Computed values

crystal, space group, system, functional, remark, total magnetic moment per cell [Bohr magnetons], maximum local spin moment [Bohr magnetons]
Sc2MnNiO6, P2_1/c, "neutral Ni vacancy (V(Ni)), 40 atoms per supercell", r²SCAN, not the ground state, 16, 2.728